Relaxed structures from a DFT study of a neutral N atom on Si's site in H-covered Si(001)-2×1, strained by −1.5% in its plane

They can include metastable forms and reference structures, such as a clean host or a free molecule. Learned potentials proposed many of the starting structures, and made any amorphous part.

A slab (H48NSi223, net moment 1 μB), relaxed in r2SCAN+rVV10 with the first 64 atoms held:
272
Lattice="15.1441 0 0 0 15.1441 0 0 0 32.5" pbc="T T F"
H 1.122 1.893 6
H 2.664 1.893 6
H 4.908 1.893 6
H 6.45 1.893 6
H 8.694 1.893 6
H 10.236 1.893 6
H 12.48 1.893 6
H 14.022 1.893 6
H 1.122 5.679 6
H 2.664 5.679 6
H 4.908 5.679 6
H 6.45 5.679 6
H 8.694 5.679 6
H 10.236 5.679 6
H 12.48 5.679 6
H 14.022 5.679 6
H 1.122 9.465 6
H 2.664 9.465 6
H 4.908 9.465 6
H 6.45 9.465 6
H 8.694 9.465 6
H 10.236 9.465 6
H 12.48 9.465 6
H 14.022 9.465 6
H 1.122 13.251 6
H 2.664 13.251 6
H 4.908 13.251 6
H 6.45 13.251 6
H 8.694 13.251 6
H 10.236 13.251 6
H 12.48 13.251 6
H 14.022 13.251 6
Si 0 1.893 6.98
Si 3.786 1.893 6.98
Si 7.572 1.893 6.98
Si 11.358 1.893 6.98
Si 0 5.679 6.98
Si 3.786 5.679 6.98
Si 7.572 5.679 6.98
Si 11.358 5.679 6.98
Si 0 9.465 6.98
Si 3.786 9.465 6.98
Si 7.572 9.465 6.98
Si 11.358 9.465 6.98
Si 0 13.251 6.98
Si 3.786 13.251 6.98
Si 7.572 13.251 6.98
Si 11.358 13.251 6.98
Si 0 0 8.354
Si 3.786 0 8.354
Si 7.572 0 8.354
Si 11.358 0 8.354
Si 0 3.786 8.354
Si 3.786 3.786 8.354
Si 7.572 3.786 8.354
Si 11.358 3.786 8.354
Si 0 7.572 8.354
Si 3.786 7.572 8.354
Si 7.572 7.572 8.354
Si 11.358 7.572 8.354
Si 0 11.358 8.354
Si 3.786 11.358 8.354
Si 7.572 11.358 8.354
Si 11.358 11.358 8.354
Si 5.68 -0.001 9.728
Si 9.465 -0.001 9.723
Si 13.25 0 9.728
Si 1.893 3.785 9.724
Si 5.679 3.786 9.728
Si 9.465 3.786 9.722
Si 13.251 3.786 9.728
Si 1.893 7.573 9.724
Si 5.679 7.572 9.728
Si 9.465 7.572 9.722
Si 13.251 7.572 9.728
Si 1.893 11.362 9.726
Si 5.68 11.358 9.728
Si 9.465 11.359 9.723
Si 13.25 11.359 9.728
Si 1.893 15.14 9.726
Si 1.893 1.89 11.094
Si 5.681 1.892 11.103
Si 9.465 1.892 11.092
Si 13.249 1.892 11.103
Si 1.893 5.679 11.095
Si 5.68 5.679 11.103
Si 9.465 5.679 11.092
Si 13.25 5.679 11.103
Si 1.893 9.468 11.094
Si 5.681 9.466 11.103
Si 9.465 9.466 11.092
Si 13.25 9.466 11.103
Si 1.893 13.251 11.108
Si 5.682 13.251 11.105
Si 9.465 13.251 11.097
Si 13.249 13.251 11.104
Si 0.004 1.89 12.47
Si 3.782 1.891 12.47
Si 7.58 1.892 12.472
Si 11.35 1.893 12.472
Si 0.004 5.679 12.472
Si 3.782 5.679 12.472
Si 7.579 5.679 12.471
Si 11.351 5.679 12.471
Si 0.004 9.467 12.47
Si 3.782 9.468 12.47
Si 7.58 9.465 12.472
Si 11.35 9.466 12.472
Si 3.79 13.252 12.482
Si 7.579 13.251 12.477
Si 11.352 13.251 12.477
Si 15.14 13.251 12.482
Si 7.584 0.002 13.849
Si 11.346 0.003 13.849
Si 0.007 3.782 13.842
Si 3.779 3.783 13.842
Si 7.584 3.786 13.845
Si 11.346 3.786 13.844
Si 0.007 7.575 13.842
Si 3.779 7.576 13.842
Si 7.584 7.572 13.844
Si 11.346 7.572 13.844
Si 7.584 11.355 13.849
Si 11.346 11.356 13.849
Si 3.788 0.005 13.854
Si 15.142 0.004 13.854
Si 3.788 11.354 13.854
Si 15.142 11.354 13.854
Si 5.693 0.013 15.217
Si 9.465 0.002 15.246
Si 13.237 0.013 15.217
Si 1.893 3.782 15.23
Si 5.682 3.783 15.197
Si 9.465 3.788 15.242
Si 13.248 3.783 15.197
Si 1.893 7.576 15.23
Si 5.682 7.575 15.197
Si 9.465 7.57 15.242
Si 13.248 7.575 15.197
Si 5.693 11.345 15.217
Si 13.237 11.345 15.217
Si 1.893 11.363 15.229
Si 9.465 11.356 15.246
Si 1.893 15.139 15.229
Si 1.893 1.885 16.604
Si 5.704 1.911 16.591
Si 9.465 1.897 16.628
Si 13.227 1.911 16.591
Si 1.893 5.679 16.603
Si 5.677 5.679 16.552
Si 9.465 5.679 16.626
Si 13.253 5.679 16.552
Si 5.703 9.447 16.591
Si 13.226 9.447 16.591
Si 1.893 9.473 16.604
Si 9.465 9.461 16.628
Si 1.893 13.251 16.616
Si 5.686 13.251 16.566
Si 9.465 13.251 16.626
Si 13.244 13.251 16.566
Si 3.812 5.679 17.947
Si 15.118 5.679 17.947
Si 3.812 1.885 17.951
Si 7.576 1.925 18.011
Si 11.355 1.924 18.011
Si 15.118 1.886 17.951
Si 7.532 5.679 17.96
Si 11.398 5.679 17.96
Si 7.575 9.433 18.01
Si 11.354 9.433 18.01
Si 3.812 9.472 17.951
Si 15.118 9.473 17.951
Si 3.818 13.251 17.959
Si 7.545 13.252 17.973
Si 11.385 13.251 17.973
Si 15.112 13.251 17.959
Si 7.531 0.006 19.346
Si 11.399 0.005 19.346
Si 3.816 3.78 19.309
Si 15.114 3.78 19.31
Si 3.816 7.578 19.31
Si 15.114 7.578 19.309
Si 3.832 11.36 19.332
Si 7.531 11.353 19.346
Si 11.398 11.352 19.346
Si 15.098 11.36 19.332
Si 3.832 15.142 19.332
Si 15.098 15.142 19.332
Si 7.574 3.839 19.396
Si 11.356 3.838 19.396
Si 7.573 7.52 19.396
Si 11.356 7.519 19.396
Si 9.465 0.036 20.628
Si 1.893 3.788 20.61
Si 1.893 7.569 20.61
Si 9.465 11.323 20.628
Si 1.893 11.36 20.611
Si 1.893 15.142 20.611
Si 5.66 3.774 20.754
Si 13.269 3.774 20.754
Si 9.465 4.033 20.778
Si 9.465 7.325 20.777
Si 5.661 7.584 20.754
Si 13.27 7.584 20.754
Si 5.676 11.36 20.799
Si 13.254 11.36 20.799
Si 5.676 15.142 20.799
Si 13.254 15.142 20.799
N 9.466 5.677 21.83
Si 1.893 1.893 21.946
Si 9.465 1.986 21.939
Si 9.465 9.373 21.938
Si 1.893 9.465 21.946
Si 1.893 5.679 21.956
Si 1.893 13.251 21.953
Si 9.465 13.251 21.959
Si 5.73 5.678 22.104
Si 13.2 5.679 22.104
Si 5.672 1.899 22.19
Si 13.258 1.899 22.19
Si 5.672 9.459 22.19
Si 13.258 9.459 22.19
Si 5.68 13.251 22.211
Si 13.25 13.251 22.211
Si 7.921 5.678 23.02
Si 11.009 5.678 23.021
Si 7.669 1.896 23.435
Si 11.26 1.896 23.435
Si 0.051 5.679 23.442
Si 3.735 5.679 23.442
Si 7.669 9.461 23.435
Si 11.26 9.462 23.434
Si 0.104 1.895 23.452
Si 3.682 1.895 23.453
Si 0.104 9.463 23.453
Si 3.682 9.463 23.452
Si 0.103 13.251 23.461
Si 3.683 13.251 23.461
Si 7.676 13.251 23.468
Si 11.254 13.251 23.467
Si 8.285 3.88 24.477
Si 10.647 3.88 24.478
Si 8.283 7.477 24.476
Si 10.646 7.477 24.476
Si 0.693 0.003 24.699
Si 3.092 0.004 24.699
Si 8.266 0.014 24.696
Si 10.664 0.014 24.696
Si 0.69 3.797 24.683
Si 3.095 3.798 24.683
Si 0.69 7.56 24.683
Si 3.096 7.56 24.683
Si 8.266 11.343 24.696
Si 10.664 11.343 24.695
Si 0.693 11.354 24.699
Si 3.093 11.355 24.699
H 7.653 4.194 25.793
H 11.28 4.193 25.793
H 7.651 7.164 25.791
H 11.278 7.164 25.791
H 0.133 0.008 26.083
H 3.652 0.008 26.083
H 7.706 0.027 26.079
H 11.224 0.027 26.079
H 0.145 3.791 26.073
H 3.64 3.792 26.073
H 0.146 7.566 26.073
H 3.641 7.567 26.073
H 0.134 11.35 26.083
H 7.706 11.33 26.079
H 11.224 11.331 26.079
H 3.653 11.35 26.083

A slab (H48NSi223, net moment 1 μB), relaxed in r2SCAN+rVV10 with the first 64 atoms held:
272
Lattice="15.1441 0 0 0 15.1441 0 0 0 32.5" pbc="T T F"
H 1.122 1.893 6
H 2.664 1.893 6
H 4.908 1.893 6
H 6.45 1.893 6
H 8.694 1.893 6
H 10.236 1.893 6
H 12.48 1.893 6
H 14.022 1.893 6
H 1.122 5.679 6
H 2.664 5.679 6
H 4.908 5.679 6
H 6.45 5.679 6
H 8.694 5.679 6
H 10.236 5.679 6
H 12.48 5.679 6
H 14.022 5.679 6
H 1.122 9.465 6
H 2.664 9.465 6
H 4.908 9.465 6
H 6.45 9.465 6
H 8.694 9.465 6
H 10.236 9.465 6
H 12.48 9.465 6
H 14.022 9.465 6
H 1.122 13.251 6
H 2.664 13.251 6
H 4.908 13.251 6
H 6.45 13.251 6
H 8.694 13.251 6
H 10.236 13.251 6
H 12.48 13.251 6
H 14.022 13.251 6
Si 0 1.893 6.98
Si 3.786 1.893 6.98
Si 7.572 1.893 6.98
Si 11.358 1.893 6.98
Si 0 5.679 6.98
Si 3.786 5.679 6.98
Si 7.572 5.679 6.98
Si 11.358 5.679 6.98
Si 0 9.465 6.98
Si 3.786 9.465 6.98
Si 7.572 9.465 6.98
Si 11.358 9.465 6.98
Si 0 13.251 6.98
Si 3.786 13.251 6.98
Si 7.572 13.251 6.98
Si 11.358 13.251 6.98
Si 0 0 8.354
Si 3.786 0 8.354
Si 7.572 0 8.354
Si 11.358 0 8.354
Si 0 3.786 8.354
Si 3.786 3.786 8.354
Si 7.572 3.786 8.354
Si 11.358 3.786 8.354
Si 0 7.572 8.354
Si 3.786 7.572 8.354
Si 7.572 7.572 8.354
Si 11.358 7.572 8.354
Si 0 11.358 8.354
Si 3.786 11.358 8.354
Si 7.572 11.358 8.354
Si 11.358 11.358 8.354
Si 5.679 -0.001 9.728
Si 9.464 -0.002 9.723
Si 13.251 -0.001 9.729
Si 1.894 3.785 9.724
Si 5.679 3.786 9.728
Si 9.465 3.785 9.722
Si 13.251 3.785 9.729
Si 1.894 7.573 9.724
Si 5.679 7.573 9.728
Si 9.465 7.573 9.722
Si 13.251 7.573 9.729
Si 1.895 11.363 9.725
Si 5.679 11.359 9.728
Si 9.464 11.36 9.723
Si 13.251 11.359 9.729
Si 1.894 15.139 9.725
Si 1.895 1.889 11.092
Si 5.679 1.892 11.103
Si 9.463 1.892 11.092
Si 13.25 1.892 11.104
Si 1.896 5.679 11.093
Si 5.679 5.679 11.103
Si 9.463 5.679 11.091
Si 13.251 5.679 11.103
Si 1.895 9.469 11.092
Si 5.679 9.466 11.103
Si 9.463 9.466 11.092
Si 13.25 9.466 11.104
Si 1.901 13.251 11.107
Si 5.68 13.251 11.105
Si 9.462 13.251 11.097
Si 13.25 13.251 11.108
Si 0.008 1.888 12.468
Si 3.781 1.889 12.472
Si 7.577 1.892 12.472
Si 11.348 1.891 12.47
Si 0.008 5.679 12.469
Si 3.783 5.679 12.474
Si 7.577 5.679 12.471
Si 11.349 5.679 12.469
Si 0.008 9.469 12.469
Si 3.781 9.47 12.472
Si 7.577 9.466 12.472
Si 11.348 9.467 12.47
Si 0.006 13.251 12.478
Si 3.794 13.251 12.49
Si 7.574 13.251 12.478
Si 11.347 13.251 12.476
Si 11.34 0.002 13.85
Si 0.015 3.782 13.837
Si 3.777 3.781 13.843
Si 7.58 3.785 13.844
Si 11.343 3.785 13.841
Si 0.015 7.576 13.837
Si 3.777 7.577 13.843
Si 7.58 7.572 13.844
Si 11.343 7.574 13.841
Si 11.34 11.357 13.85
Si 0.008 0.001 13.851
Si 3.791 0.007 13.863
Si 7.578 0.002 13.851
Si 0.008 11.357 13.851
Si 3.79 11.352 13.863
Si 7.578 11.355 13.851
Si 1.897 -0.001 15.24
Si 5.693 0.018 15.231
Si 9.456 0.002 15.247
Si 13.243 0.001 15.201
Si 1.895 3.784 15.235
Si 5.678 3.781 15.199
Si 9.461 3.787 15.239
Si 13.253 3.78 15.182
Si 1.895 7.575 15.235
Si 5.678 7.577 15.199
Si 9.461 7.571 15.239
Si 13.253 7.578 15.182
Si 5.693 11.341 15.231
Si 1.897 11.359 15.24
Si 9.456 11.356 15.247
Si 13.243 11.357 15.201
Si 5.664 5.679 16.55
Si 13.262 5.679 16.53
Si 1.901 1.892 16.619
Si 5.705 1.92 16.608
Si 9.456 1.898 16.628
Si 13.242 1.898 16.561
Si 1.896 5.679 16.613
Si 9.461 5.679 16.62
Si 5.705 9.438 16.608
Si 1.901 9.466 16.619
Si 9.456 9.46 16.628
Si 13.242 9.46 16.561
Si 1.889 13.251 16.623
Si 5.682 13.251 16.576
Si 9.453 13.251 16.627
Si 13.239 13.251 16.567
Si 15.114 1.884 17.948
Si 7.519 5.679 17.948
Si 11.409 5.679 17.929
Si 15.114 5.679 17.944
Si 15.114 9.474 17.947
Si 3.818 1.902 17.979
Si 7.574 1.939 18.033
Si 11.375 1.898 17.965
Si 3.813 5.679 17.966
Si 7.574 9.419 18.033
Si 3.818 9.456 17.979
Si 11.375 9.46 17.965
Si 3.812 13.251 17.969
Si 7.539 13.251 17.985
Si 11.373 13.251 17.972
Si 15.105 13.251 17.963
Si 3.824 0.001 19.342
Si 11.39 0.007 19.336
Si 15.088 0 19.334
Si 11.393 3.804 19.321
Si 15.105 3.778 19.304
Si 11.393 7.553 19.321
Si 15.105 7.58 19.304
Si 3.824 11.357 19.342
Si 11.39 11.35 19.336
Si 15.088 11.358 19.334
Si 7.52 0.011 19.356
Si 3.831 3.798 19.354
Si 7.569 3.868 19.415
Si 7.568 7.491 19.415
Si 3.831 7.56 19.354
Si 7.52 11.347 19.356
Si 1.882 0.001 20.617
Si 9.459 0.069 20.628
Si 1.874 3.789 20.614
Si 1.874 7.569 20.614
Si 9.459 11.289 20.628
Si 1.882 11.357 20.617
Si 13.258 3.783 20.75
Si 9.531 4.103 20.699
Si 9.531 7.256 20.699
Si 13.258 7.575 20.749
Si 5.664 0.003 20.812
Si 13.238 0.002 20.794
Si 5.676 3.8 20.824
Si 5.676 7.558 20.824
Si 5.664 11.355 20.812
Si 13.238 11.356 20.794
N 9.77 5.679 21.551
Si 9.455 2.05 21.931
Si 9.455 9.308 21.93
Si 9.462 13.251 21.946
Si 1.87 1.895 21.953
Si 1.774 5.679 21.953
Si 1.87 9.463 21.953
Si 1.881 13.251 21.955
Si 13.149 5.679 22.126
Si 5.649 1.899 22.216
Si 13.229 1.906 22.181
Si 5.606 5.679 22.242
Si 5.649 9.459 22.216
Si 13.229 9.452 22.181
Si 5.665 13.251 22.218
Si 13.237 13.251 22.201
Si 10.909 5.679 22.937
Si 0.069 1.891 23.447
Si 7.66 1.906 23.43
Si 11.236 1.917 23.441
Si 3.576 5.679 23.438
Si 11.236 9.441 23.441
Si 0.069 9.467 23.447
Si 7.66 9.452 23.43
Si 3.649 1.904 23.472
Si 15.114 5.679 23.464
Si 3.649 9.454 23.473
Si 0.086 13.251 23.455
Si 3.666 13.251 23.47
Si 7.671 13.251 23.454
Si 11.247 13.251 23.461
Si 7.203 5.679 23.936
Si 10.561 3.91 24.445
Si 10.561 7.449 24.445
Si 0.665 0.003 24.697
Si 3.065 0.003 24.706
Si 8.262 0.014 24.675
Si 10.656 0.019 24.687
Si 0.619 3.788 24.694
Si 3.02 3.797 24.703
Si 8.204 3.753 24.744
Si 0.619 7.57 24.694
Si 3.02 7.561 24.704
Si 8.204 7.605 24.745
Si 8.262 11.343 24.675
Si 10.656 11.339 24.687
Si 0.665 11.355 24.697
Si 3.065 11.355 24.706
H 11.276 4.307 25.695
H 11.276 7.051 25.695
H 0.1 0.003 26.078
H 3.617 0.006 26.093
H 7.694 0.042 26.055
H 11.212 0.03 26.072
H 0.059 3.764 26.077
H 3.574 3.82 26.089
H 3.574 7.539 26.089
H 0.059 7.594 26.078
H 7.694 11.316 26.055
H 11.211 11.328 26.072
H 0.1 11.355 26.078
H 3.616 11.353 26.093
H 7.871 3.569 26.189
H 7.871 7.79 26.189

A slab (H48NSi223, net moment 1 μB), relaxed in r2SCAN+rVV10 with the first 64 atoms held:
272
Lattice="15.1441 0 0 0 15.1441 0 0 0 32.5" pbc="T T F"
H 1.122 1.893 6
H 2.664 1.893 6
H 4.908 1.893 6
H 6.45 1.893 6
H 8.694 1.893 6
H 10.236 1.893 6
H 12.48 1.893 6
H 14.022 1.893 6
H 1.122 5.679 6
H 2.664 5.679 6
H 4.908 5.679 6
H 6.45 5.679 6
H 8.694 5.679 6
H 10.236 5.679 6
H 12.48 5.679 6
H 14.022 5.679 6
H 1.122 9.465 6
H 2.664 9.465 6
H 4.908 9.465 6
H 6.45 9.465 6
H 8.694 9.465 6
H 10.236 9.465 6
H 12.48 9.465 6
H 14.022 9.465 6
H 1.122 13.251 6
H 2.664 13.251 6
H 4.908 13.251 6
H 6.45 13.251 6
H 8.694 13.251 6
H 10.236 13.251 6
H 12.48 13.251 6
H 14.022 13.251 6
Si 0 1.893 6.98
Si 3.786 1.893 6.98
Si 7.572 1.893 6.98
Si 11.358 1.893 6.98
Si 0 5.679 6.98
Si 3.786 5.679 6.98
Si 7.572 5.679 6.98
Si 11.358 5.679 6.98
Si 0 9.465 6.98
Si 3.786 9.465 6.98
Si 7.572 9.465 6.98
Si 11.358 9.465 6.98
Si 0 13.251 6.98
Si 3.786 13.251 6.98
Si 7.572 13.251 6.98
Si 11.358 13.251 6.98
Si 0 0 8.354
Si 3.786 0 8.354
Si 7.572 0 8.354
Si 11.358 0 8.354
Si 0 3.786 8.354
Si 3.786 3.786 8.354
Si 7.572 3.786 8.354
Si 11.358 3.786 8.354
Si 0 7.572 8.354
Si 3.786 7.572 8.354
Si 7.572 7.572 8.354
Si 11.358 7.572 8.354
Si 0 11.358 8.354
Si 3.786 11.358 8.354
Si 7.572 11.358 8.354
Si 11.358 11.358 8.354
Si 1.892 0 9.723
Si 5.679 0 9.73
Si 9.466 0 9.723
Si 13.251 0 9.737
Si 1.893 3.787 9.721
Si 5.679 3.786 9.728
Si 9.465 3.787 9.721
Si 13.251 3.787 9.73
Si 1.893 7.572 9.721
Si 5.679 7.572 9.729
Si 9.465 7.572 9.721
Si 13.251 7.572 9.731
Si 1.893 11.357 9.721
Si 5.679 11.358 9.728
Si 9.465 11.357 9.721
Si 13.251 11.357 9.73
Si 1.891 1.895 11.091
Si 5.679 1.895 11.105
Si 9.467 1.895 11.091
Si 13.251 1.9 11.113
Si 1.893 5.68 11.091
Si 5.679 5.679 11.104
Si 9.465 5.68 11.091
Si 13.251 5.679 11.108
Si 1.893 9.464 11.091
Si 5.679 9.465 11.104
Si 9.466 9.465 11.091
Si 13.251 9.465 11.108
Si 1.891 13.249 11.091
Si 5.679 13.249 11.105
Si 9.467 13.25 11.091
Si 13.251 13.245 11.113
Si 0.011 1.902 12.479
Si 3.776 1.896 12.47
Si 7.582 1.896 12.47
Si 11.347 1.902 12.479
Si 0.009 5.68 12.474
Si 3.778 5.68 12.47
Si 7.58 5.68 12.47
Si 11.349 5.68 12.474
Si 0.009 9.464 12.474
Si 3.778 9.464 12.47
Si 7.58 9.464 12.47
Si 11.349 9.464 12.474
Si 0.011 13.242 12.479
Si 3.776 13.249 12.47
Si 7.582 13.248 12.47
Si 11.347 13.243 12.479
Si 0.011 0 13.84
Si 3.771 0 13.838
Si 7.587 0 13.838
Si 11.348 0 13.84
Si 3.771 3.789 13.845
Si 7.587 3.788 13.845
Si 0.015 7.572 13.848
Si 3.775 7.572 13.844
Si 7.583 7.572 13.844
Si 11.343 7.572 13.848
Si 3.771 11.356 13.845
Si 7.587 11.356 13.845
Si 0.022 3.797 13.86
Si 11.336 3.797 13.86
Si 0.022 11.347 13.86
Si 11.336 11.348 13.86
Si 1.89 0 15.234
Si 5.679 0 15.179
Si 9.468 0 15.234
Si 13.251 0 15.19
Si 5.679 3.786 15.187
Si 13.251 3.789 15.196
Si 1.897 7.572 15.247
Si 5.679 7.572 15.193
Si 9.461 7.572 15.247
Si 13.251 7.572 15.193
Si 5.679 11.358 15.187
Si 13.251 11.355 15.196
Si 1.908 3.807 15.267
Si 9.451 3.807 15.266
Si 1.907 11.338 15.266
Si 9.451 11.338 15.266
Si 5.679 1.891 16.542
Si 5.679 13.254 16.542
Si 1.887 1.892 16.618
Si 9.471 1.892 16.618
Si 13.251 1.892 16.554
Si 5.679 5.675 16.552
Si 13.251 5.682 16.559
Si 5.679 9.469 16.552
Si 13.251 9.462 16.559
Si 1.887 13.252 16.618
Si 9.471 13.252 16.618
Si 13.251 13.252 16.554
Si 1.922 5.709 16.664
Si 9.436 5.709 16.664
Si 1.922 9.435 16.663
Si 9.436 9.435 16.663
Si 3.818 1.892 17.943
Si 7.54 1.892 17.943
Si 3.818 13.252 17.943
Si 7.54 13.252 17.943
Si 11.396 1.89 17.964
Si 15.106 1.89 17.964
Si 3.87 5.73 18.015
Si 7.488 5.73 18.015
Si 11.389 5.681 17.964
Si 15.113 5.681 17.964
Si 3.87 9.414 18.015
Si 7.488 9.414 18.014
Si 11.389 9.463 17.964
Si 15.113 9.463 17.964
Si 11.396 13.254 17.963
Si 15.106 13.254 17.964
Si 3.83 0 19.312
Si 7.528 0 19.312
Si 11.417 0 19.344
Si 15.085 0 19.344
Si 3.835 3.788 19.306
Si 7.523 3.789 19.306
Si 11.409 3.784 19.334
Si 15.093 3.784 19.334
Si 11.366 7.572 19.331
Si 15.136 7.572 19.331
Si 3.835 11.355 19.305
Si 7.523 11.356 19.305
Si 11.409 11.36 19.334
Si 15.093 11.36 19.334
Si 4.091 7.572 19.485
Si 7.269 7.573 19.484
Si 1.894 0 20.598
Si 9.464 0 20.598
Si 1.899 3.788 20.594
Si 9.459 3.788 20.594
Si 1.994 7.572 20.574
Si 9.364 7.572 20.574
Si 1.899 11.356 20.594
Si 9.459 11.356 20.594
N 5.678 7.573 20.735
Si 5.679 0 20.759
Si 13.251 0 20.835
Si 13.251 3.783 20.807
Si 5.679 3.887 20.753
Si 13.251 7.572 20.8
Si 5.679 11.257 20.752
Si 13.251 11.361 20.807
Si 1.898 1.894 21.934
Si 9.46 1.894 21.934
Si 1.886 5.694 21.914
Si 9.472 5.694 21.913
Si 5.678 5.961 21.948
Si 5.679 9.181 21.946
Si 1.886 9.45 21.913
Si 9.472 9.45 21.913
Si 1.898 13.249 21.934
Si 9.46 13.249 21.934
Si 5.679 1.937 22.148
Si 5.679 13.207 22.147
Si 13.251 1.905 22.24
Si 13.251 5.678 22.211
Si 13.251 9.466 22.211
Si 13.251 13.239 22.241
Si 3.742 5.75 23.319
Si 7.615 5.75 23.318
Si 3.743 9.393 23.318
Si 7.616 9.392 23.317
Si 3.709 1.894 23.414
Si 7.649 1.893 23.414
Si 0.118 5.686 23.442
Si 11.24 5.687 23.442
Si 0.118 9.457 23.442
Si 11.24 9.457 23.442
Si 7.649 13.25 23.414
Si 3.709 13.25 23.414
Si 0.132 1.904 23.47
Si 11.226 1.905 23.471
Si 0.132 13.239 23.471
Si 11.226 13.239 23.47
Si 3.202 3.84 24.593
Si 8.156 3.84 24.592
Si 3.113 7.572 24.637
Si 8.245 7.572 24.636
Si 3.203 11.303 24.592
Si 8.155 11.303 24.592
Si 0.735 0 24.696
Si 3.135 0 24.672
Si 8.223 -0.001 24.672
Si 10.623 0 24.696
Si 0.79 3.813 24.672
Si 10.567 3.814 24.672
Si 0.72 7.572 24.682
Si 10.637 7.572 24.682
Si 0.791 11.33 24.671
Si 10.566 11.33 24.671
H 3.712 0 26.049
H 7.646 -0.001 26.049
H 3.786 3.879 25.966
H 7.571 3.879 25.965
H 3.717 7.573 26.002
H 7.64 7.572 26.001
H 3.787 11.264 25.965
H 7.57 11.263 25.965
H 0.198 0 26.089
H 11.16 -0.001 26.089
H 0.289 3.83 26.078
H 11.068 3.83 26.078
H 0.178 7.572 26.073
H 11.18 7.572 26.073
H 0.291 11.313 26.078
H 11.067 11.313 26.078
